We ran ωB97M-V/SMD//B3LYP-D4 with no outer waters on [Ge(C<sub>2</sub>H<sub>4</sub>NO<sub>2</sub>)(OH)<sub>3</sub>(H<sub>2</sub>O)] (solvent: water) (distorted octahedral, singlet, ligand bound by 1 amine N and 1 carboxyl O; ligand, in any protonation state: glycinate) and found that its WBI(Ge–O_carboxyl) is 0.47, its Ge–N(amino) WBI is 0.45, its WBI_min(Ge–OH) is 0.66, its max. WBI(Ge–OH) is 0.69 and its Wiberg bond index (WBI) of the Ge–water bond is 0.23.